Computed values

Compound; Method; Remark; Thermochemical threshold energy at 0 K [eV]
gas-phase reaction e + SbO2Br → SbOBr + O⁺ + 2e; CCSD(T)//ωB97X-D3(BJ); not checked against measurements; 15.84